Calculated properties

[r2SCAN+rVV10] wurtzite GaN alloyed with Ca and Hf at 16.7% and 16.7% of the cation sites, respectively, (0001) epitaxial film, +2% biaxial strain, alloy modeled by one Ga₃₂Ca₈Hf₈N₄₈ SQS: average volume per cation = 26.14 Å3, lattice constant ratio (c/a) = 1.516, mean dimensionless internal parameter, u = 0.3948, average biaxial film stress σf (compressive negative) = 4.9 GPa
[r2SCAN+rVV10] tetragonal (P42/nmc) HfO2 with Pr on 12.5% of the cation sites and compensating vacancies on 3.12% of the O sites, stress-free, one quasi-random Hf28Pr4O62 cell (remark: the tetragonal cell is distorted, and is tetragonal only on average): average volume per cation = 33.94 Å3
[r2SCAN+rVV10] P21/c Hf₀.₅Zr₀.₅O₂ with 6.25% of the cations replaced by Al, charge-balanced by O vacancies at 1.56% site concentration, +2% biaxial strain relative to the polar phase's (111) plane, lowest-energy orientation for this phase, one Hf₁₅Zr₁₅Al₂O₆₃ SQS cell: average volume per cation = 33.23 Å3, average biaxial film stress σf (compressive negative) = -2.5 GPa
[r2SCAN+rVV10] layered hexagonal (held flat) Al0.75Sc0.25N with compensating vacancies on 4.17% of the cation sites and compensating vacancies on 4.17% of the N sites, 0 GPa, Al₃₄Sc₁₂N₄₆ quasirandom supercell, single configuration: average volume per cation = 21.31 Å3, lattice constant ratio (c/a) = 1.260